DFT results

InGaAt6 (space group C2, No. 5) by r²SCAN+D3(BJ) → E_form -0.64 eV/atom
Hf-Zr-Zn compound HfZr3Zn2 (space group P4mm, No. 99) by PET-OMat-S (machine-learned potential) → E_form -0.19 eV/atom
Ca-Cu-Bi compound CaCu4Bi2 (space group R-3m, No. 166) by HSE06 → E_form -0.19 eV/atom
Rb4SeTe (space group P4/mmm, No. 123) by PBEsol → E_form -1.01 eV/atom